First-principles data

Compound & Space group & Case & Functional & Remark & Result \\
\hline
dimanganese nitride & P$\bar{3}$1m & - & MACE-MPA-0 (machine-learned potential) & - & elastic modulus C$_{44}$ 85.53 GPa; ν$_H$ 0.182; polycrystalline P-wave velocity 5.479 km s⁻¹; S-wave velocity of the polycrystalline material 3.415 km s⁻¹; θ$_D$ from elastic constants 523.6 K \\
CSi$_9$Sn$_4$ & Cm & - & PET-MAD-S 1.6 (machine-learned potential) & - & mean atomic volume 21.7 Å³ per atom \\
AsBiHf$_2$ & R$\bar{3}$m & - & PET-MAD-S 1.6 (machine-learned potential) & without LO-TO splitting & highest-frequency Γ mode without LO–TO splitting 257 cm^-1 \\
BaAl2Ga2O7 & P63/m & at 1.5 GPa & HSE06 & - & unit cell dimension a 4.998 Å; c 13.41 Å; mass per unit volume 5.067 g/cm^3; mean NN distance 1.882 Å; minimum distance from Ba to its nearest neighbors 2.771 Å; maximum distance from Ba to its first-shell neighbors 2.886 Å \\